With r2SCAN+rVV10 with HSE06 band edges, we obtain for the Al(111)/single-layer SnS₂ junction (remark: the sheet didn't stay whole; this method failed a lab check: a barrier's change between two contacts, against spectra) a ΦBn of 0.962 eV and a ΦBp of 1.50 eV.
With r2SCAN+rVV10 with HSE06 band edges, we obtain for a Pd₂Si(101̄0) [P6̄2m] contact on CsS(011) [Immm] (remark: this method failed a lab check: a barrier's change between two metals on one substrate) a ΦBn of 2.22 eV and a ΦBp of 0.483 eV.
Calculations on I4/mcm Pt3Ge(112) on I41/amd Mg2NF(101) with r2SCAN+rVV10 with HSE06 band edges (remark: this method failed a lab check: a barrier's change between two metals on one substrate) yield a ΦBn of 1.94 eV and a ΦBp of 1.73 eV.
With r2SCAN+rVV10 with HSE06 band edges, we obtain for a TmAu(110) [Pm3̄m] contact on InGaAs₂(100) [P4̄m2] [zincblende (110)] (remark: this method failed a lab check: a barrier's change between two metals on one substrate; 4f levels left out) a ΦBn of -0.0344 eV and a ΦBp of 0.593 eV.
Calculations on a RuAl(110) [Pm3̄m] contact on Te₄O₉(0001) [R3̄], coincidence cell 2 with r2SCAN+rVV10 with HSE06 band edges (remark: this method failed a lab check: a barrier's change between two metals on one substrate) yield a ΦBn of 0.872 eV and a ΦBp of 2.75 eV.
Calculations on the CdZnTe₂(001)/NiSi interface with r2SCAN with HSE06 band edges (remark: this method failed a lab check: a barrier's change between two contacts on one III–V crystal; this method failed a lab check: a barrier's change between two nitrides or other such compounds on Si or Ge) yield a ΦBn of 0.890 eV and a ΦBp of 0.587 eV.
With r2SCAN+rVV10 with HSE06 band edges, we obtain for a Pd₂Ge(101̄1) [P6̄2m] contact on Na₂S(110) [Fm3̄m] (remark: this method failed a lab check: a barrier's change between two metals on one substrate) a ΦBn of 1.20 eV and a ΦBp of 2.39 eV.
Calculations on a Co(0001) [P6₃/mmc] contact on AgYTe₂(101) [P4̄2₁m] with r2SCAN+rVV10 with HSE06 band edges (remark: this method failed a lab check: a barrier's change between two metals on one substrate) yield a ΦBn of 0.850 eV and a ΦBp of 0.587 eV.